{"formula": "O atom in an interstitial site at the Σ5 (310) symmetric tilt grain boundary with tilt axis [001] in L12 Al₃Sc", "case": "one solute atom per 1.06 nm²", "xc": "RPBE", "remark": "not checked against measurements", "free-surface minus interface segregation energy per solute atom (Rice-Wang, negative = embrittling), with the solute at its as-cleaved surface site [eV]": -0.71}
{"formula": "Si at the Σ9 (114)[1-10] symmetric tilt grain boundary in fcc Ir", "case": "one solute atom per 1.25 nm²", "xc": "RPBE", "remark": "only its sign in r2SCAN was checked against measurements; the parted cell's thin grains changed as it relaxed", "free-surface minus interface segregation energy per solute atom (Rice-Wang, negative = embrittling), with the solute at its as-cleaved surface site [eV]": -0.27}
{"formula": "silicon at the Σ13 (510)[001] symmetric tilt boundary of body-centered cubic Mo", "case": "one solute atom per 0.76 nm²", "xc": "PBEsol", "remark": "only its sign in r2SCAN was checked against measurements", "effect of solute on work of separation, per solute atom, Rice-Wang (positive = cohesion-enhancing, negative = embrittling), ground-state solute site on either fracture surface [eV]": -0.73}
{"formula": "S on the Al site at the coincidence interface between RuAl(110) and Si-terminated 3C-SiC(111)", "case": "one solute atom per 1.64 nm², matched at 13:20 surface cells, rotated by 16.1°, SiC strained by 0.8% and -1.3%", "xc": "r2SCAN", "remark": "this method missed its lab check; an idealized interface, with no sites tried inside the SiC; the host has moments that may be an artifact", "ΔW_sep per solute atom (Rice-Wang), solute on the RuAl fracture surface, negative for embrittlement [eV]": -0.37, "change in ideal work of separation per unit area on solute segregation, solute remaining on the RuAl surface [J m-2]": -0.04}